single-layer MoSe<sub>2</sub> supported on Co(0001); r2SCAN+rVV10 with HSE06 band edges (remark: this method failed a lab check: a barrier's change between two contacts, against spectra); electron barrier: 0.684 eV; hole barrier: 1.121 eV